{"compound": "Cr3Fe4", "space_group": "I4/mmm", "method": "r2SCAN", "Cr 3d orbital occupancy per atom": 5.1, "occupied Cr 3d band center relative to the Fermi level [eV]": -2.81, "Fe 3d orbital occupancy per atom": 6.7, "occupied Fe 3d band center relative to the Fermi level [eV]": -3.07}
{"compound": "HgZnS2", "space_group": "Pmn2_1, No. 31", "method": "r²SCAN shifted to the HSE06 gap", "refractive index n along [100] at λ = 589 nm": 2.66, "refractive index along the b axis at 589 nm": 2.86, "RI at 589 nm (along c)": 2.77}
{"compound": "Zr3CNS", "space_group": "P-3m1, No. 164", "method": "r2SCAN", "product of resistivity and electron mean free path along the least favourable axis [×10⁻¹⁶ Ω m²]": 27.8}
{"compound": "C4H10Co2Cs2O12P4", "space_group": "P2_1/c, No. 14", "method": "r²SCAN+rVV10", "ΔEf [eV/atom]": -1.4}
{"compound": "AgHg(SO4)2", "space_group": "C2/m", "method": "r2SCAN", "E above hull [meV/atom]": 21, "cohesion energy [eV/atom]": 3.72, "theoretical density [g/cc]": 5.18, "ΔHf (incl. SOC) [eV/atom]": -1.049}
{"compound": "C12H8CdN2O4S", "space_group": "P-421m", "method": "r²SCAN + spin-orbit coupling", "energy separation of the spin-split valence bands [meV]": 0.00, "conduction-electron spin splitting [meV]": 0.00}
{"compound": "YNbB3", "space_group": "P2_1/m, No. 11", "method": "r2SCAN", "stiffness coefficient c11 [GPa]": 356, "stiffness coefficient c12 [GPa]": 54.1, "stiffness coefficient c13 [GPa]": 99.0, "stiffness coefficient c22 [GPa]": 468, "stiffness coefficient c23 [GPa]": 82.5, "stiffness coefficient c33 [GPa]": 355}
{"compound": "NbPt9Sn2", "space_group": "P4/mmm, No. 123", "method": "r2SCAN", "shear elastic modulus [GPa]": 67.6, "elastic modulus (E) [GPa]": 185, "Poisson ratio": 0.37, "theoretical density [g/cc]": 17.9, "bulk modulus −V(∂P/∂V) [GPa]": 229, "universal anisotropy index (5G_V/GR + KV/KR − 6)": 0.14}